Calculations on Hg2CdS3(100) (space group Cmc21) with r2SCAN+rVV10 yield an ionization potential of 5.54 eV.

With r2SCAN+rVV10, we obtain for YV6Sn6(10-11) (space group P6/mmm) a surface formation energy of 1.76 J/m².

With r2SCAN meta-GGA, we obtain for PrRuGe (space group P4/nmm) a cell volume per atom of 21.5 Å³ per atom.

With GW (G0W0@r2SCAN), we obtain for Sr2PdO3 (space group Immm) (start: r²SCAN) a calculated band gap Eg of 2.17 eV.

Calculations on Ti3Zn2Ga (space group Cmmm) with r2SCAN meta-GGA yield a shear modulus of 65 GPa and a Young's modulus (Y) of 165 GPa.

Calculations on NbCoAs (space group Pnma) with r2SCAN meta-GGA yield a shear modulus of 97 GPa and a Young's modulus (Y) of 253 GPa.

Calculations on orthorhombic Sr2Si with G0W0@r2SCAN (with r2SCAN's spin-orbit coupling added) yield a calculated smallest direct gap from G0W0 with spin-orbit coupling of 0.91 eV and a calculated energy of the minimum direct gap above Eg in G₀W₀ with SO coupling of 0.00 eV.

Calculations on Cu2Al2Te3S (space group C2) with r2SCAN+rVV10 yield a formation energy of -0.51 eV/atom.

Calculations on Ti5GeSi2 (space group I4/mcm) with r2SCAN meta-GGA yield a shear modulus of 90 GPa and a Young's modulus (Y) of 223 GPa.

With HSE06 hybrid DFT, we obtain for AgCd2AlTe4 (space group I-42m) a calculated band gap Eg of 1.77 eV.

With HSE06+MBD-FI (on r2SCAN+rVV10's structures), we obtain for brucite Mg(OH)2 (scheme: MBD-FI, parts: layers) an exfoliation energy E_exf from HSE06 with the MBD-FI dispersion correction of 32.9 meV Å⁻².

Calculations on Y2Ir12Si7 (space group P-3) with the RPA on formation and cohesion (on r2SCAN's orbitals) yield a RPA atomization energy per atom of 6.87 eV/atom and a formation energy in the random phase approximation of -0.837 eV/atom.

Calculations on Y3Ge7 (space group Cmmm) with r2SCAN meta-GGA yield a mass per unit volume of 6.22 g/cc, a signed distance to the hull of all other phases (positive above) of 89 meV atom⁻¹, a cohesive energy of the solid of 4.48 eV/atom and a density of states at the Fermi energy of 0.29 per eV per atom.

With HSE06 hybrid DFT, we obtain for BaHgS2 (space group Pmc21) a calculated band gap Eg of 1.98 eV.

Calculations on the (311) surface of sulvanite Cu3VS4 (space group P-43m) with r2SCAN+rVV10 (remark: may be polar) yield a surface formation energy of 0.84 J/m².

Experimentally, AlPO4 (berlinite, P3121) has a density of 2.64 g/cm³ (natural crystal). With r2SCAN meta-GGA, we obtain for AlVO4-type AlPO4 (space group P-1) a mass per unit volume of 3.30 g/cc, a signed distance to the hull of all other phases (positive above) of 39 meV atom⁻¹ and a cohesive energy of the solid of 5.88 eV/atom.